First-principles data

CH3-Si(111) (every atop Si site bearing one CH3), etch step (*Si)3Si(CH3) + HF(g) + HF(g) → (*Si)2SiF(CH3) + *SiH + HF(g) (HF breaking the Si-Si back bond, with a second HF as the proton's relay), simulation box with 1.15 nm² in-plane area by r2SCAN+rVV10 => r(Si–F) (newly formed bond, product) 1.65 Å, r(Si–H) (newly formed bond, product) 1.50 Å
hydroxylated (101) surface of α-cristobalite SiO2 with 4.9 single silanol groups nm⁻², etch step (*O)2(*S)SiF + HF(g) + NH3(g) → (*O)(*S)SiF2 + *OH + NH3(g) (HF breaking the Si-O back bond, with NH3 as the proton's relay; S in place of one of the site's O neighbours), periodic surface cell, 1.63 nm² in area by r2SCAN+rVV10 => length of the Si–F bond formed in the reaction, in the product geometry 1.59 Å, length of the O–H bond formed in the reaction, in the product geometry 0.96 Å
Si0.5Ge0.5(100)(2×1) with two H per dimer (one on each atom), etch step (*Ge)(*GeH)(*Si)SiH + HF(g) → (*Ge)(*GeH)SiHF + *SiH (HF breaking the Si-Si back bond), silicon atom with starting bonds of 1.49 Å to hydrogen, 2.36 Å to silicon and 2.40 and 2.45 Å to germanium, losing the 2.36 Å bond, 1.22 nm² simulation cell by r2SCAN+rVV10 (remark: one random arrangement of the alloy) => r(Si–F) (newly formed bond, product) 1.61 Å, r(Si–H) (newly formed bond, product) 1.48 Å
β-Si3N4(0001) surface with 6.0 NH2 and 6.0 NH groups per nm², etch step (*N)2(*NH)Si(NH2) + FNO(g) → (*N)2(*NH)SiF + NH2(NO)(g) (FNO replacing NH2), periodic surface cell, 1.50 nm² in area by r2SCAN+rVV10 => length of the Si–F bond formed in the reaction, in the product geometry 1.61 Å